First-principles data

crystal & case & method & remark & mean bromine–platinum ICOHP for added bromine bound to 3 platinum atoms in a face-centered cubic hollow site [eV] & mean ICOBI per Br–Pt bond for Br adsorbed in an fcc hollow and coordinated to 3 Pt \\
\hline
initially clean Pt(111) after adsorption of 5.0 Br atoms per nm² & 0.80 nm² supercell & r²SCAN+rVV10 & from a provisional projection; r2SCAN+rVV10's magnetism here may be an artefact & -1.45 & 0.23 \\